According to r2SCAN, Ni3VSe4 (P-43m, no. 215) has a G-modulus of 22.4 GPa, a modulus of elasticity in tension of 57.3 GPa, a Poisson ratio (ν) of 0.28, a ρ of 5.62 g/cm^3, a B of 43.4 GPa and a universal anisotropy of 0.33.
According to r2SCAN, K2Br3F6 (C2/c) has a Br 4p partial density of states at the Fermi level per eV per Br atom of 0.55 and a F 2p partial density of states at the Fermi level per eV per F atom of 0.052.
According to r2SCAN+rVV10, Ca2ErPaSb4 (P2/m, no. 10) has a cell volume per atom of 30.6 Å^3/atom.
At the HSE06 level, RbAuBr2Cl2 (C2/c, no. 15) shows a theoretical band gap of 2.43 eV.
At the r2SCAN+rVV10 level, Rb3AsCl6 (P21/c, no. 14) shows an As-site V_zz of 0.81 ×10²¹ V/m², an As quadrupolar asymmetry parameter η_Q of 0.24, a magnitude of C_Q(As) of 6.09 MHz and a highest pure quadrupole resonance frequency of arsenic of 3.07 MHz.
According to r2SCAN, SrRuZn3 (Pm-3m, no. 221) has a formation enthalpy of -0.13 eV per atom.
At the r2SCAN+U level, Mn6(PO4)4·H2O (Cc) shows a m_e* at 10° from [101] of 0.49 m_0, an electron effective mass along the b axis of 0.50 m_0 and a m_e* at 18° from [10−1] of 0.51 m_0.
According to r2SCAN shifted to the HSE06 gap + spin-orbit coupling, Rb3YBi2S6 (C2/m, no. 12) has a long-wavelength refractive index of 2.59, an ε_inf of 6.71, an index of refraction at 589 nm of 2.96, an optical anisotropy Δn in the long-wavelength limit of 0.248, a 589 nm birefringence of 0.420 and a direct absorption onset at α = 1 μm⁻¹ of 2.44 eV.
At the r2SCAN level, Ca6SbO8 (Fm-3m) shows an unscreened intraband plasma energy of 1.87 eV, a lowest volume plasmon energy E_p of 0.93 eV, an interband threshold energy E_ib of 2.13 eV, an optical transparency window width ΔE above the plasmon of 1.20 eV, a solar absorptivity of the opaque material of 85 % and a luminous transmittance of a 10 nm thick film of 86 %.
Measurements on CsYZnSe3 (Cmcm) find an optical gap of 2.29 eV (orthorhombic, (001) face) and a band gap of 2.41 eV (orthorhombic, single crystal, (010) face). At the GW (G0W0 from r2SCAN) level, CsYZnSe3 (Cmcm) shows a theoretical smallest valence-to-conduction band separation at the same k-point of 3.82 eV, a quasiparticle weight at the valence band maximum of 0.78, a QP weight at the CBM of 0.80, a bandgap calculated with spin–orbit coupling (SOC) of 3.72 eV and a theoretical direct gap E_g,dir with spin-orbit coupling included of 3.73 eV.
According to r2SCAN+rVV10, CsAu2AsS4 (I222, no. 23) has an electron effective mass m* of 1.50 m_0.
At the r2SCAN level, AmTiO3Cl (C2/m, no. 12) shows a hole mass along the b-axis of 6.2 m_0, a hole effective mass at 16° from [101] of 6.6 m_0 and a hole effective mass at 13° from [10−1] of 11 m_0.